First-principles data

Q: What does DFT-r2SCAN give for tetragonal Mg$_4$NiRh [P4/mmm, no. 123]?
A: The spectral position of the reflectivity minimum is 560 nm and the reflectance at the dip is 49 %.

Q: What does DFT-r2SCAN give for orthorhombic Zn$_2$SiAs$_3$ [Imm2, no. 44]?
A: The spectral position of the reflectivity minimum is 520 nm and the reflectance at the dip is 27 %.